Relaxed structures from a DFT study of the reaction Cl* + H* → HCl(g) (recombinative desorption) at two top atoms that face each other across a trough (In-Cl and N-H) on otherwise clean InN(10-10)

They can include metastable forms and reference structures, such as a clean host or a free molecule. Learned potentials proposed many of the starting structures, and made any amorphous part.

A slab (ClH17In48N48), relaxed in r2SCAN+rVV10 with the first 48 atoms held:
114
Lattice="14.1508 0 0 0 11.4112 0 0 0 22.5" pbc="T T F"
H 0 5.147 6
H 3.538 5.147 6
H 7.075 5.147 6
H 10.613 5.147 6
H 0 10.852 6
H 3.538 10.852 6
H 7.075 10.852 6
H 10.613 10.852 6
H 0 2.487 6.701
H 3.538 2.487 6.701
H 7.075 2.487 6.701
H 10.613 2.487 6.701
H 0 8.193 6.701
H 3.538 8.193 6.701
H 7.075 8.193 6.701
H 10.613 8.193 6.701
In 0 0 7.658
In 3.538 0 7.658
In 7.075 0 7.658
In 10.613 0 7.658
N 0 2.165 7.658
N 3.538 2.165 7.658
N 7.075 2.165 7.658
N 10.613 2.165 7.658
In 0 5.706 7.658
In 3.538 5.706 7.658
In 7.075 5.706 7.658
In 10.613 5.706 7.658
N 0 7.87 7.658
N 3.538 7.87 7.658
N 7.075 7.87 7.658
N 10.613 7.87 7.658
In 1.769 2.853 8.68
In 5.307 2.853 8.68
In 8.844 2.853 8.68
In 12.382 2.853 8.68
N 1.769 5.018 8.68
N 5.307 5.018 8.68
N 8.844 5.018 8.68
N 12.382 5.018 8.68
In 1.769 8.558 8.68
In 5.307 8.558 8.68
In 8.844 8.558 8.68
In 12.382 8.558 8.68
N 1.769 10.723 8.68
N 5.307 10.723 8.68
N 8.844 10.723 8.68
N 12.382 10.723 8.68
N 1.782 2.133 10.708
N 5.307 2.132 10.697
N 8.831 2.133 10.708
N 12.382 2.131 10.707
In 1.763 5.651 10.732
In 5.307 5.654 10.731
In 8.851 5.651 10.732
In 12.382 5.651 10.737
N 1.764 7.836 10.701
N 5.307 7.839 10.704
N 8.849 7.836 10.701
N 12.382 7.834 10.703
In 1.772 11.37 10.737
In 5.307 11.375 10.727
In 8.841 11.37 10.737
In 12.382 11.364 10.74
In 0.008 2.839 11.704
In 3.559 2.849 11.728
In 7.055 2.849 11.728
In 10.605 2.839 11.703
N 3.534 5.002 11.741
N 7.079 5.002 11.741
In 3.531 8.547 11.683
In 7.082 8.547 11.683
In 10.616 8.552 11.697
In 14.148 8.552 11.697
N 10.615 4.994 11.763
N 14.149 4.994 11.763
N 0.005 10.706 11.772
N 3.553 10.701 11.78
N 7.06 10.701 11.781
N 10.608 10.706 11.772
In 3.493 0.009 13.849
In 7.12 0.009 13.849
N 0.005 2.113 13.792
N 3.576 2.143 13.789
N 7.037 2.143 13.789
N 10.609 2.113 13.792
N -0.001 7.813 13.778
N 3.51 7.804 13.764
N 7.104 7.804 13.763
N 10.614 7.813 13.777
In 3.539 5.622 13.855
In 7.074 5.622 13.855
In 0.003 5.653 13.88
In 10.61 5.653 13.879
In 10.617 11.373 13.892
In 14.147 11.372 13.892
In 5.307 8.515 14.536
In 1.757 8.702 14.547
In 8.857 8.702 14.546
In 12.382 8.69 14.55
In 1.79 2.981 14.566
In 8.824 2.982 14.566
In 12.382 2.998 14.553
N 1.769 5.008 14.811
N 8.844 5.008 14.811
N 12.382 5.019 14.819
N 5.307 5.055 14.797
N 5.307 10.608 14.756
N 1.778 10.721 14.831
N 8.836 10.721 14.831
N 12.382 10.71 14.826
In 5.307 2.974 14.852
H 5.307 10.957 15.719
Cl 5.307 1.746 16.927

A slab (H16In48N48), relaxed in r2SCAN+rVV10 with the first 48 atoms held:
112
Lattice="14.1508 0 0 0 11.4112 0 0 0 22.5" pbc="T T F"
H 0 5.147 6
H 3.538 5.147 6
H 7.075 5.147 6
H 10.613 5.147 6
H 0 10.852 6
H 3.538 10.852 6
H 7.075 10.852 6
H 10.613 10.852 6
H 0 2.487 6.701
H 3.538 2.487 6.701
H 7.075 2.487 6.701
H 10.613 2.487 6.701
H 0 8.193 6.701
H 3.538 8.193 6.701
H 7.075 8.193 6.701
H 10.613 8.193 6.701
In 0 0 7.658
In 3.538 0 7.658
In 7.075 0 7.658
In 10.613 0 7.658
N 0 2.165 7.658
N 3.538 2.165 7.658
N 7.075 2.165 7.658
N 10.613 2.165 7.658
In 0 5.706 7.658
In 3.538 5.706 7.658
In 7.075 5.706 7.658
In 10.613 5.706 7.658
N 0 7.87 7.658
N 3.538 7.87 7.658
N 7.075 7.87 7.658
N 10.613 7.87 7.658
In 1.769 2.853 8.68
In 5.307 2.853 8.68
In 8.844 2.853 8.68
In 12.382 2.853 8.68
N 1.769 5.018 8.68
N 5.307 5.018 8.68
N 8.844 5.018 8.68
N 12.382 5.018 8.68
In 1.769 8.558 8.68
In 5.307 8.558 8.68
In 8.844 8.558 8.68
In 12.382 8.558 8.68
N 1.769 10.723 8.68
N 5.307 10.723 8.68
N 8.844 10.723 8.68
N 12.382 10.723 8.68
N 1.769 2.13 10.703
N 5.306 2.13 10.703
N 8.844 2.13 10.703
N 12.382 2.13 10.703
In 1.769 5.656 10.737
In 5.307 5.656 10.737
In 8.844 5.656 10.737
In 12.382 5.656 10.737
N 1.769 7.835 10.703
N 5.307 7.835 10.703
N 8.844 7.835 10.703
N 12.382 7.835 10.703
In 1.769 11.361 10.737
In 5.307 11.361 10.737
In 8.844 11.361 10.737
In 12.382 11.361 10.737
In 0 2.845 11.697
In 3.538 2.845 11.697
In 7.075 2.845 11.697
In 10.613 2.845 11.697
In 0 8.551 11.697
In 3.538 8.551 11.697
In 7.075 8.551 11.697
In 10.613 8.551 11.697
N 0 4.998 11.766
N 3.538 4.998 11.766
N 7.075 4.998 11.766
N 10.613 4.998 11.766
N 0 10.704 11.766
N 3.538 10.704 11.766
N 7.075 10.704 11.766
N 10.613 10.704 11.766
N 0 2.114 13.78
N 3.538 2.114 13.78
N 7.075 2.114 13.781
N 10.613 2.114 13.781
N 0 7.82 13.781
N 3.538 7.82 13.781
N 7.075 7.819 13.78
N 10.613 7.819 13.78
In 0 5.665 13.882
In 3.538 5.665 13.882
In 7.075 5.665 13.881
In 10.613 5.665 13.881
In 0 11.37 13.882
In 3.538 11.37 13.881
In 7.075 11.37 13.881
In 10.613 11.37 13.881
In 1.769 2.998 14.548
In 5.306 2.998 14.547
In 8.844 2.998 14.547
In 12.382 2.998 14.547
In 1.769 8.704 14.547
In 5.307 8.704 14.547
In 8.844 8.704 14.547
In 12.382 8.704 14.547
N 1.769 5.018 14.823
N 5.307 5.018 14.823
N 8.844 5.018 14.823
N 12.382 5.018 14.823
N 1.769 10.724 14.822
N 5.307 10.724 14.823
N 8.844 10.724 14.823
N 12.382 10.724 14.823
